1. O vacancy with added 2 F near the interface of SiO2 on the polar faces of 4H-SiC, 2.6 Å into the amorphous SiO2 from interface 1, the Si face, (0001), of 4H-SiC against SiO2: HISS (remark: one site in one model; not checked against measurements) passivation reaction energy E_r w.r.t. F2 molecules, with the Fermi energy at the centre of the 4H-SiC band gap (negative values exothermic) -9.10 eV, passivation reaction energy (negative if exothermic) from 2 HF, releasing H2 (Fermi level at mid-gap of 4H-SiC) -3.02 eV